Calculated properties

Calculations on the reaction H2S(g) → SH* + H* (dissociative adsorption; SH goes to the In atom and H to the P atom) at two top atoms that face each other across a trough (bare In and bare P) on bare InP (110) surface (A_cell = 1.47 nm²) with HSE06-D3(BJ)//r²SCAN+rVV10 (remark: r2SCAN+rVV10 missed its lab check on barriers) yield an activation barrier (from the adsorbed state) of 0.25 eV, a transition-state energy (relative to the separated reactants) of -0.72 eV and a reverse barrier of 0.31 eV. Calculations on an additional O atom in a-Ta39Al14N47 (averaged over the simulated samples) with r²SCAN (remark: not checked against measurements; a most stable site has a host atom moved to another place, and a lower one may have been missed; the glass itself settled at a site, which makes this unsure; a learned potential made the glass) yield a zero-point correction to the solution energy at the most stable site (from triplet O2 gas) of 0.05 eV. With r²SCAN, we obtain for an O atom (bonded to 1 In and 3 Ga; 2.88 Å from the defect) at an O vacancy (charge 0; the missing O was bonded to 2 In and 1 Ga; nearest metals In at 1.6 Å, Ga at 1.8 Å, In at 2.7 Å, Ga at 3.0 Å and Ga at 3.3 Å) in amorphous indium-gallium oxide (1:2 In:Ga) (remark: not checked against measurements; a learned potential made the glass; with the core hole its sign may differ) an initial-state O 1s binding-energy shift (relative to its element's mean in the defect-free film) of 0.58 eV and an initial-state O 1s binding-energy shift (relative to the same atom without the defect) of -0.13 eV. Calculations on the band of the antisymmetric Mo-Cl stretch of Cl bonded to Mo (2 modes per cell) at the reacting site before the step O-MoCl4* + H2O → O-MoCl3(OH)* + HCl (earlier: MoCl5 binds at O-H and loses Cl as HCl) on surface-hydroxylated α-Al2O3(0001) with bridge-bonded OH at an areal density of 15.3 nm⁻² (1.4 nm² per periodic cell) with PBEsol (remark: not checked against measurements; less sure, as it couples to atoms that were held) yield an infrared intensity (per cell, field normal to the surface) of 6.3 km/mol.